Simulation summary

Crystal  System  Theory  Remark  Defect-induced Ge 2p XPS binding energy shift in the initial-state approximation, averaged over 2 atoms located 1.7 Å from the center of the defect [eV]  Initial-state Ge 2p XPS shift produced by the defect at a single atomic site 3.1 Å from its center [eV]  Defect-induced Ge 2p XPS binding energy shift in the initial-state approximation, averaged over 3 atoms located 3.2 Å from the center of the defect [eV]  Initial-state Ge 2p XPS shift produced by the defect at a single atomic site 3.3 Å from its center [eV]  Initial-state Ge 2p XPS shift produced by the defect at a single atomic site 3.4 Å from its center [eV]  Defect-induced Ge 2p XPS binding energy shift in the initial-state approximation, averaged over 3 atoms located 4.0 Å from the center of the defect [eV]
GeO2/Ge(001) interface  interstitial H (charge +1; 4.1 Å into the Ge from the interface; nearest its centre are H at 0.0 Å, Ge at 1.7 Å and Ge at 1.7 Å) in a stack  PBEsol on HSE06 geometries  atoms' shifts narrowly missed their lab check; one small model of the interface  0.63  0.29  0.28  0.28  0.29  0.24